crystal	symmetry	case	measured	functional	remark	computed band-gap energy [eV]
Cr3 N4 Ti1	Pm-3m	-	-	PBE	-	0.00
ordered ZrGe0.5Si0.5O4	P3	ε_[11-20] = -1.5%, uniaxial	-	PBEsol	-	4.71
Al1 As6 B5	Amm2	-	-	revTPSS	doubtful: so small a gap may close between the k-points	0.02
Nb1 Re1 Se2 Te2	P3m1	-	-	PBE+D3(BJ)	-	0.00
Co3C	Pnma	-1.2% uniaxial strain along [100]	-	PBEsol	-	0.00
ordered In0.75Ga0.25Te0.375Se0.625	Pm	-	-	HSE06@PBE	-	0.75
ordered CuIn0.5Al1.5	Fmm2	under +0.75% shear between [001] and [010]	-	PBEsol	-	0.00
Al1 Pd1 Zn2	F-43m	-	-	vdW-DF	-	0.00
ordered PbSe0.875Te0.125	C2/m	-	-	HSEsol	-	0.71
ScAlO3 (scandium aluminate)	R-3c	-	-	HSE06	-	5.78
ordered RbCl0.75Br0.25	Pmmm	using the Cs4Cl3Br cell parameters	-	HSE06@PBE	-	5.45
ZrOS (zirconium oxysulfide)	F-43m	-	-	GW (G0W0 from PBE)	-	1.78
SiO2	Imma	-	SiO2 (quartz, P3121): band gap 9.0 eV (approximate)	revPBE+D3(BJ)	-	5.51
Ca3 O4 Zn1	Imm2	-	-	SCAN	-	2.70
Al4 As2 N1 P1	R3m	at 3 GPa	-	B3LYP	-	0.93
Al3 As6 Ga2 In1	Pm	under +1.5% shear between [010] and [001]	-	HSE06@PBE	-	1.47
Cd1 H2 O2	-	nanosheet	-	HSE06@PBE	-	3.86
C1 Mg2 Na2 Se1	Pmm2	using the Na2Mg2CTe cell parameters	-	PBEsol	-	0.00
Ba1 O2 S1 Sn1	P4/mmm	at 5 GPa	-	r2SCAN	-	0.00
Mg3HgO4	Cmmm	-2.25% biaxial strain in the (100) plane, other dimensions held	-	SCAN	-	1.36
ordered Hf1.5Zr1.5N2O3	Cm	-	-	AM05	-	2.69
Co3 Ni1 Si8	R-3m	ε_[11-20] = +1%, uniaxial	-	r2SCAN	-	0.00
Pb1 Se2 Te2 Zn3	Pm	using the HgZn3Se2Te2 cell parameters	-	LDA	-	0.25
ordered Ga0.8Al0.2P	R3m	-	-	PBEsol	-	1.44